Computed values

According to r2SCAN meta-GGA, CuHfSiP (P4/nmm, No. 129) has a reflectance at 450 nm of 44 %, a reflectance at 550 nm of 48 %, a reflectance at 633 nm of 46 % and a reflectance at 650 nm of 46 %.

According to r2SCAN meta-GGA, Ga₃PdSc₄ (Pmm2, No. 25) has a reflectance at 450 nm of 42 %, a reflectance at 550 nm of 47 %, a reflectance at 633 nm of 56 % and a reflectance at 650 nm of 57 %.

According to r2SCAN meta-GGA, Cu₆LuO₈Br (Fm3̄m, No. 225) has a reflectance at 450 nm of 28 %, a reflectance at 550 nm of 26 %, a reflectance at 633 nm of 30 % and a reflectance at 650 nm of 30 %.

According to r2SCAN meta-GGA, OsMoTa₆ (I4/mmm, No. 139) has a reflectance at 450 nm of 51 %, a reflectance at 550 nm of 50 %, a reflectance at 633 nm of 57 % and a reflectance at 650 nm of 58 %.

According to r2SCAN meta-GGA, SnInCa₂ (Fm3̄m, No. 225) has a reflectance at 450 nm of 44 %, a reflectance at 550 nm of 60 %, a reflectance at 633 nm of 66 % and a reflectance at 650 nm of 67 %.

At the r2SCAN meta-GGA level, Rh₂Zr₂Mg (Immm, No. 71) shows a reflectance at 450 nm of 49 %, a reflectance at 550 nm of 46 %, a reflectance at 633 nm of 50 % and a reflectance at 650 nm of 50 %.

According to r2SCAN meta-GGA, Sc₆AsP₂Te₃ (C2/m, No. 12) has a reflectance at 450 nm of 33 %, a reflectance at 550 nm of 33 %, a reflectance at 633 nm of 34 % and a reflectance at 650 nm of 35 %.

According to r2SCAN meta-GGA, Sc6Zn2In (Immm) has a reflectance at 450 nm of 45 %, a reflectance at 550 nm of 48 %, a reflectance at 633 nm of 56 % and a reflectance at 650 nm of 58 %.

According to r2SCAN meta-GGA, TaSc₂C₃ (C2/m, No. 12) has a reflectance at 450 nm of 40 %, a reflectance at 550 nm of 41 %, a reflectance at 633 nm of 47 % and a reflectance at 650 nm of 48 %.

According to r2SCAN meta-GGA, GaAu (Cmcm, No. 63) has a reflectance at 450 nm of 61 %, a reflectance at 550 nm of 59 %, a reflectance at 633 nm of 56 % and a reflectance at 650 nm of 55 %.

At the r2SCAN meta-GGA level, Pt₃Y₂Ca (P4/mmm, No. 123) shows a reflectance at 450 nm of 41 %, a reflectance at 550 nm of 57 %, a reflectance at 633 nm of 63 % and a reflectance at 650 nm of 63 %.

At the r2SCAN meta-GGA level, Sr3Mg3Sn8 (Immm) shows a reflectance at 450 nm of 61 %, a reflectance at 550 nm of 62 %, a reflectance at 633 nm of 60 % and a reflectance at 650 nm of 60 %.

At the r2SCAN meta-GGA level, InAuHf₄N₂ (P6̄m2, No. 187) shows a reflectance at 450 nm of 47 %, a reflectance at 550 nm of 52 %, a reflectance at 633 nm of 59 % and a reflectance at 650 nm of 60 %.

At the r2SCAN meta-GGA level, Lu2Rh3Cd (P-3m1) shows a reflectance at 450 nm of 42 %, a reflectance at 550 nm of 52 %, a reflectance at 633 nm of 56 % and a reflectance at 650 nm of 57 %.

According to r2SCAN meta-GGA, FeAlSi (I4mm) has a reflectance at 450 nm of 48 %, a reflectance at 550 nm of 45 %, a reflectance at 633 nm of 44 % and a reflectance at 650 nm of 43 %.

At the r2SCAN meta-GGA level, TiNbAu4 (P4/mmm) shows a reflectance at 450 nm of 47 %, a reflectance at 550 nm of 52 %, a reflectance at 633 nm of 50 % and a reflectance at 650 nm of 52 %.

According to r2SCAN meta-GGA, Fe2P-type Pt₂Ge (P6̄2m, No. 189) has a reflectance at 450 nm of 56 %, a reflectance at 550 nm of 59 %, a reflectance at 633 nm of 59 % and a reflectance at 650 nm of 59 %.

At the r2SCAN meta-GGA level, Ga₅Au₃Sr₂ (Ibam, No. 72) shows a reflectance at 450 nm of 57 %, a reflectance at 550 nm of 65 %, a reflectance at 633 nm of 66 % and a reflectance at 650 nm of 66 %.

At the r2SCAN meta-GGA level, Al₂PtHf₂ (P4/mbm, No. 127) shows a reflectance at 450 nm of 50 %, a reflectance at 550 nm of 49 %, a reflectance at 633 nm of 51 % and a reflectance at 650 nm of 51 %.

According to r2SCAN meta-GGA, ordered In₀.₈Ga₀.₂ (P4/nbm, No. 125) has a reflectance at 450 nm of 84 %, a reflectance at 550 nm of 84 %, a reflectance at 633 nm of 83 % and a reflectance at 650 nm of 83 %.

According to r2SCAN meta-GGA, AmZnPO (R-3m) has a reflectance at 450 nm of 29 %, a reflectance at 550 nm of 23 %, a reflectance at 633 nm of 24 % and a reflectance at 650 nm of 23 %.

According to r2SCAN meta-GGA, Sc4RuGa3 (Pmm2) has a reflectance at 450 nm of 46 %, a reflectance at 550 nm of 51 %, a reflectance at 633 nm of 56 % and a reflectance at 650 nm of 57 %.

According to r2SCAN meta-GGA, GaPtPdSc (F4̄3m, No. 216) has a reflectance at 450 nm of 33 %, a reflectance at 550 nm of 42 %, a reflectance at 633 nm of 61 % and a reflectance at 650 nm of 62 %.

At the r2SCAN meta-GGA level, PrNi2Sb2 (P4/nmm) shows a reflectance at 450 nm of 46 %, a reflectance at 550 nm of 51 %, a reflectance at 633 nm of 53 % and a reflectance at 650 nm of 53 %.

At the r2SCAN meta-GGA level, GaMg₂Y₃ (P3̄m1, No. 164) shows a reflectance at 450 nm of 55 %, a reflectance at 550 nm of 53 %, a reflectance at 633 nm of 53 % and a reflectance at 650 nm of 53 %.

At the r2SCAN meta-GGA level, Zn₆Au₆Hf (P6/mmm, No. 191) shows a reflectance at 450 nm of 62 %, a reflectance at 550 nm of 61 %, a reflectance at 633 nm of 62 % and a reflectance at 650 nm of 63 %.

At the r2SCAN meta-GGA level, Co₄BP₃ (Pm, No. 6) shows a reflectance at 450 nm of 45 %, a reflectance at 550 nm of 50 %, a reflectance at 633 nm of 50 % and a reflectance at 650 nm of 50 %.

At the r2SCAN meta-GGA level, Ag₂CuMg (Fm3̄m, No. 225) shows a reflectance at 450 nm of 50 %, a reflectance at 550 nm of 93 %, a reflectance at 633 nm of 96 % and a reflectance at 650 nm of 96 %.

At the r2SCAN+rVV10 level, Sr₄Sb₃ (I4̄3d, No. 220) shows a reflectance at 450 nm of 39 %, a reflectance at 550 nm of 32 %, a reflectance at 633 nm of 22 % and a reflectance at 650 nm of 21 %.

According to r2SCAN meta-GGA, Ta₂BC (Cmcm, No. 63) has a reflectance at 450 nm of 47 %, a reflectance at 550 nm of 45 %, a reflectance at 633 nm of 45 % and a reflectance at 650 nm of 45 %.

According to r2SCAN meta-GGA, Ga₂In₂Sr₃ (C2/m, No. 12) has a reflectance at 450 nm of 51 %, a reflectance at 550 nm of 52 %, a reflectance at 633 nm of 53 % and a reflectance at 650 nm of 54 %.

At the r2SCAN meta-GGA level, ZnFe₆Ge (P6̄m2, No. 187) shows a reflectance at 450 nm of 56 %, a reflectance at 550 nm of 56 %, a reflectance at 633 nm of 57 % and a reflectance at 650 nm of 58 %.